Calculated properties

crystal, space group, case, functional, remark, result
low-density amorphous structure of InGaZnO4 at 4.75 grams per cubic centimetre, -, "Ga atom (bonded to 4 O; 2.44 Å from the defect) at interstitial H (charge +1; as a hydroxyl; nearest metals Ga at 2.4 Å, In at 2.7 Å, Zn at 2.9 Å, In at 2.9 Å and Zn at 3.2 Å)", DFT (r2SCAN), such values missed their lab check; a learned potential made the glass, quadrupole coupling C_Q of ⁷¹Ga 26.0 MHz; field-gradient asymmetry η 0.25
α-cristobalite SiO2(101) terminated by 4.9 non-geminal single silanol groups per nm², -, "reaction O-Mg(C5H5)* + H2O + H2O → O-Mg(OH)* + CpH + H2O (co-reactant's ligand exchange; following O-H* + MgCp2 → O-Mg(C5H5)* + CpH; the grafted Mg is bonded to one O and one OH of the surface), surface cell area 1.63 nm²", r2SCAN+rVV10, -, Bader charge of the reacting Mg atom at the transition state 1.75 e
"HCl/hydroxylated m-HfO2(-111), OH density 2.3 nm⁻² terminal and 2.3 nm⁻² bridging", -, "coverage 0.76 per nm², reacted: split into Cl (on Hf) and H (on O), 1 Cl-H bond opened", HSE06-D3//r2SCAN+rVV10, not checked against measurements; other products may be lower, reactive adsorption energy from the gas (negative if exothermic) -1.70 eV
"Mo(110), with half a layer of O in threefold hollows (2×1)", -, "C atom (bonded to O and Ru, and to 2 Mo of the surface) of intact adsorbed tricarbonyl(1,3-cyclohexadiene)ruthenium, coverage 0.89 per nm²", RPBE ΔSCF on r2SCAN+rVV10 geometries, "its lab check passed, but had no case like this; at best metastable, as a reacted form is lower", "core-level C 1s binding energy (from the Fermi level, calibrated to one measured line) 285.32 eV"
gaseous SiMe3(CH2tBu), -, name: trimethyl(neopentyl)silane, PBE0-D3(BJ)//ωB97X-D3(BJ), not checked against measurements, vertical ionization energy 9.41 eV; adiabatic ionization energy 8.50 eV
a-InGaO (In:Ga = 3:1), -, "In atom (bonded to 6 O; 3.68 Å from the defect) at interstitial H (charge -1; as H on metal; nearest metals In at 1.8 Å, In at 2.0 Å, Ga at 2.4 Å, In at 2.9 Å and In at 3.5 Å)", LAK on r2SCAN geometries, "such values missed their lab check, which had only other elements; a learned potential made the glass; usually not the lowest form at this charge; includes a lasting rearrangement of the glass", quadrupole coupling C_Q of ¹¹⁵In 111 MHz
monoclinic Al7ScN8, #8, "Ru substitutional on Sc, atomically ordered alloy", hybrid DFT (HSE06), -, "distance from the Ru atom to its nearest neighbour, N (charge +3) 1.84 Å; displacement of the Ru atom from the lattice site (charge +3) 0.01 Å; distance from the Ru atom to its nearest neighbour, N (charge +2) 1.85 Å; displacement of the Ru atom from the lattice site (charge +2) 0.07 Å; distance from the Ru atom to its nearest neighbour, N (charge +1) 1.91 Å; displacement of the Ru atom from the lattice site (charge +1) 0.11 Å"
CF3 adsorbed on monolayer MoS2 (freestanding), -, associative (non-dissociative) adsorption at 0.72 nm⁻², RPBE-D3//r2SCAN+rVV10, not checked against measurements, adsorption energy (negative if bound) -0.18 eV
"SiHCH3(a) → CH3(a) + SiH(a) at the Si-terminated MoSi2(112) surface, tetragonal polymorph", -, -, r2SCAN+rVV10//rev-vdW-DF2, not checked against measurements; the surface itself rearranges, reaction energy (each species adsorbed separately) -0.34 eV
the gas-phase dissociative electron attachment e⁻ + GeMe3(SiH3) → GeMe3⁻ + SiH3, -, -, PBE0-D3(BJ)//ωB97X-D3(BJ), not checked against measurements, thermochemical threshold energy at 0 K 1.98 eV
CsCl-type RuAl(110)/7.9 C atoms per nm²/CsCl-type RuAl(110) junction, -, "stacking from bottom to top, close-packed rows parallel", DFT (r2SCAN), an idealized interface; a lower structure may exist, net Bader charge per area of the C -6.1 e/nm²
gas-phase reaction ReCp(C2Me2)(CO)2 → ReCp(CO)2 + butyne, -, "C2Me2: 2-butyne, butyne: 2-butyne", a collision-limit estimate on CCSD(T)//PBE0-D3(BJ), not checked against measurements, log10 of an upper bound on the high-pressure rate constant in s⁻¹ (200 °C) -3.9; log10 of an upper bound on the high-pressure rate constant in s⁻¹ (300 °C) 0.1; log10 of an upper bound on the high-pressure rate constant in s⁻¹ (400 °C) 2.9